Formula  Space group  Functional  Result  measured
RaSr₂S₃  P3̄m1  r2SCAN+rVV10 shifted to the HSE06 gap  refractive index in the long-wavelength limit 2.09; optical dielectric constant 4.36; 589 nm refractive index 2.17; long-wavelength refractive-index anisotropy 0.010; Δn at 589 nm 0.014; Abbe number 17  -
Cs₂Ho₂PaS₆  C2/m  r2SCAN+rVV10 shifted to the HSE06 gap  refractive index in the long-wavelength limit 2.10; optical dielectric constant 4.41; 589 nm refractive index 2.34; long-wavelength refractive-index anisotropy 0.140; Δn at 589 nm 0.386; lowest photon energy with direct absorption coefficient α_dir ≥ 1 μm⁻¹ 1.98 eV  -
MgPa2O6  Pnnm  r2SCAN shifted to the HSE06 gap  refractive index in the long-wavelength limit 1.96; optical dielectric constant 3.86; 589 nm refractive index 2.01; long-wavelength refractive-index anisotropy 0.055; Δn at 589 nm 0.058; Abbe number 33  -
NaLuPo₂  R3̄m  r2SCAN+rVV10 shifted to the HSE06 gap  refractive index in the long-wavelength limit 2.89; optical dielectric constant 8.37; 589 nm refractive index 3.57; long-wavelength refractive-index anisotropy 0.233; Δn at 589 nm 0.665; lowest photon energy with direct absorption coefficient α_dir ≥ 1 μm⁻¹ 2.23 eV  -
Ba₃GeO₅  I4/mcm  r2SCAN shifted to the HSE06 gap  refractive index in the long-wavelength limit 1.88; optical dielectric constant 3.54; 589 nm refractive index 1.91; long-wavelength refractive-index anisotropy 0.003; Δn at 589 nm 0.004; Abbe number 42  Ba3GeO5 (tetragonal): refractive index 1.9 (at 589 nm, least principal value)
K₃Ho₃NpS₈  R3̄m  r2SCAN+rVV10 shifted to the HSE06 gap  refractive index in the long-wavelength limit 2.09; optical dielectric constant 4.36; 589 nm refractive index 2.17; long-wavelength refractive-index anisotropy 0.141; Δn at 589 nm 0.172; Abbe number 19  -
Mn₆O₁₁F  Cm  r2SCAN+U shifted to the HSE06 gap  refractive index in the long-wavelength limit 2.93; optical dielectric constant 8.59; 589 nm refractive index 2.81; long-wavelength refractive-index anisotropy 0.271; Δn at 589 nm 0.682; lowest photon energy with direct absorption coefficient α_dir ≥ 1 μm⁻¹ 1.36 eV  -
K₂AgI₃  Pnma  r2SCAN+rVV10 shifted to the HSE06 gap  refractive index in the long-wavelength limit 1.90; optical dielectric constant 3.61; 589 nm refractive index 1.96; long-wavelength refractive-index anisotropy 0.007; Δn at 589 nm 0.011; Abbe number 21  -
CaHfS3  Pnma  r2SCAN shifted to the HSE06 gap  refractive index in the long-wavelength limit 2.69; optical dielectric constant 7.22; 589 nm refractive index 3.00; long-wavelength refractive-index anisotropy 0.062; Δn at 589 nm 0.099; lowest photon energy with direct absorption coefficient α_dir ≥ 1 μm⁻¹ 2.49 eV  -
sodalite-type Li₄Ga₃Si₃O₁₂Cl  -  r2SCAN shifted to the HSE06 gap  refractive index in the long-wavelength limit 1.58; optical dielectric constant 2.48; 589 nm refractive index 1.59; Abbe number 62; lowest photon energy with direct absorption coefficient α_dir ≥ 1 μm⁻¹ 6.31 eV; calculated absorption onset energy minus bandgap 0.06 eV  -
chromium orthoniobate (CrNbO₄)  I4̄m2  r2SCAN+U shifted to the HSE06 gap  refractive index in the long-wavelength limit 2.26; optical dielectric constant 5.09; 589 nm refractive index 2.38; long-wavelength refractive-index anisotropy 0.048; Δn at 589 nm 0.008; lowest photon energy with direct absorption coefficient α_dir ≥ 1 μm⁻¹ 2.31 eV  -
AmVSi₂O₇  C2  r2SCAN+U shifted to the HSE06 gap  refractive index in the long-wavelength limit 1.85; optical dielectric constant 3.41; 589 nm refractive index 1.89; long-wavelength refractive-index anisotropy 0.094; Δn at 589 nm 0.117; Abbe number 17  -
K₂ZrS₄  Pbca  r2SCAN+rVV10 shifted to the HSE06 gap  refractive index in the long-wavelength limit 2.23; optical dielectric constant 4.98; 589 nm refractive index 2.40; long-wavelength refractive-index anisotropy 0.153; Δn at 589 nm 0.238; Abbe number 7.1  -
CaSbO₂I  Cmcm  r2SCAN shifted to the HSE06 gap  refractive index in the long-wavelength limit 2.19; optical dielectric constant 4.78; 589 nm refractive index 2.27; long-wavelength refractive-index anisotropy 0.095; Δn at 589 nm 0.109; Abbe number 20  -
La3BSe6  Cmc21  r2SCAN+rVV10 shifted to the HSE06 gap  refractive index in the long-wavelength limit 2.58; optical dielectric constant 6.67; 589 nm refractive index 2.81; long-wavelength refractive-index anisotropy 0.070; Δn at 589 nm 0.108; lowest photon energy with direct absorption coefficient α_dir ≥ 1 μm⁻¹ 2.59 eV  -
MgGaAlF₆  P312  r2SCAN shifted to the HSE06 gap  refractive index in the long-wavelength limit 1.50; optical dielectric constant 2.24; 589 nm refractive index 1.52; long-wavelength refractive-index anisotropy 0.003; Δn at 589 nm 0.006; Abbe number 36  -
C₁₆H₂₀FNO₂  P1  r2SCAN+rVV10 shifted to the HSE06 gap  refractive index in the long-wavelength limit 1.67; optical dielectric constant 2.79; 589 nm refractive index 1.69; long-wavelength refractive-index anisotropy 0.160; Δn at 589 nm 0.176; Abbe number 38  -
Sr₂InNbO₆  C2/m  r2SCAN shifted to the HSE06 gap  refractive index in the long-wavelength limit 2.02; optical dielectric constant 4.09; 589 nm refractive index 2.07; long-wavelength refractive-index anisotropy 0.020; Δn at 589 nm 0.021; Abbe number 32  -
palladium(II) sulfite (PdSO₃)  P2₁/m  r2SCAN+rVV10 shifted to the HSE06 gap  refractive index in the long-wavelength limit 2.12; optical dielectric constant 4.48; 589 nm refractive index 2.21; long-wavelength refractive-index anisotropy 0.320; Δn at 589 nm 0.391; Abbe number 14  -
C₁₀H₁₄Cl₂N₁₀O  P2/c  r2SCAN+rVV10 shifted to the HSE06 gap  refractive index in the long-wavelength limit 1.80; optical dielectric constant 3.22; 589 nm refractive index 1.84; long-wavelength refractive-index anisotropy 0.283; Δn at 589 nm 0.323; Abbe number 22  -
lead bromide hydroxide (Pb(OH)Br)  Pnma  r2SCAN shifted to the HSE06 gap  refractive index in the long-wavelength limit 2.14; optical dielectric constant 4.60; 589 nm refractive index 2.23; long-wavelength refractive-index anisotropy 0.070; Δn at 589 nm 0.087; Abbe number 18  -
YPSe₃S  P1̄  r2SCAN+rVV10 shifted to the HSE06 gap  refractive index in the long-wavelength limit 2.48; optical dielectric constant 6.13; 589 nm refractive index 2.65; long-wavelength refractive-index anisotropy 0.171; Δn at 589 nm 0.208; lowest photon energy with direct absorption coefficient α_dir ≥ 1 μm⁻¹ 2.69 eV  -
Na4AgCl5  Immm  r2SCAN shifted to the HSE06 gap  refractive index in the long-wavelength limit 1.67; optical dielectric constant 2.78; 589 nm refractive index 1.69; long-wavelength refractive-index anisotropy 0.016; Δn at 589 nm 0.020; Abbe number 42  -
HfPN₃  C2/c  r2SCAN shifted to the HSE06 gap  refractive index in the long-wavelength limit 2.40; optical dielectric constant 5.76; 589 nm refractive index 2.48; long-wavelength refractive-index anisotropy 0.132; Δn at 589 nm 0.149; Abbe number 26  -
NaTbS2  R-3m  r2SCAN shifted to the HSE06 gap  refractive index in the long-wavelength limit 2.21; optical dielectric constant 4.89; 589 nm refractive index 2.32; long-wavelength refractive-index anisotropy 0.114; Δn at 589 nm 0.141; Abbe number 16  -
K₂LiSnF₆  R3̄m  r2SCAN shifted to the HSE06 gap  refractive index in the long-wavelength limit 1.49; optical dielectric constant 2.23; 589 nm refractive index 1.52; long-wavelength refractive-index anisotropy 0.004; Δn at 589 nm 0.000; Abbe number 29  -
AcNiPuS₄  P1̄  r2SCAN shifted to the HSE06 gap  refractive index in the long-wavelength limit 3.19; optical dielectric constant 10.2; 589 nm refractive index 3.07; long-wavelength refractive-index anisotropy 0.479; Δn at 589 nm 1.984; lowest photon energy with direct absorption coefficient α_dir ≥ 1 μm⁻¹ 1.31 eV  -
ordered TlI₀.₈Cl₀.₂  I4  r2SCAN+rVV10 shifted to the HSE06 gap  refractive index in the long-wavelength limit 2.35; optical dielectric constant 5.52; 589 nm refractive index 2.53; long-wavelength refractive-index anisotropy 0.003; Δn at 589 nm 0.005; lowest photon energy with direct absorption coefficient α_dir ≥ 1 μm⁻¹ 2.75 eV  -
C₂₆H₂₀N₂O₂S₄  P1̄  r2SCAN+rVV10 shifted to the HSE06 gap  refractive index in the long-wavelength limit 2.10; optical dielectric constant 4.42; 589 nm refractive index 2.69; long-wavelength refractive-index anisotropy 0.748; Δn at 589 nm 1.685; lowest photon energy with direct absorption coefficient α_dir ≥ 1 μm⁻¹ 1.48 eV  -
CuScTe₂  R3m  r2SCAN+rVV10 shifted to the HSE06 gap  refractive index in the long-wavelength limit 3.32; optical dielectric constant 11.0; 589 nm refractive index 4.17; long-wavelength refractive-index anisotropy 0.066; Δn at 589 nm 0.612; lowest photon energy with direct absorption coefficient α_dir ≥ 1 μm⁻¹ 1.51 eV  -
CaLaAgF6  P3  r2SCAN shifted to the HSE06 gap  refractive index in the long-wavelength limit 1.61; optical dielectric constant 2.59; 589 nm refractive index 1.62; long-wavelength refractive-index anisotropy 0.010; Δn at 589 nm 0.011; Abbe number 74  -
cubic Cs₂AgCrCl₆  -  r2SCAN+U+rVV10 shifted to the HSE06 gap  refractive index in the long-wavelength limit 1.96; optical dielectric constant 3.84; 589 nm refractive index 2.06; Abbe number 9.9; lowest photon energy with direct absorption coefficient α_dir ≥ 1 μm⁻¹ 3.33 eV; calculated absorption onset energy minus bandgap 0.45 eV  -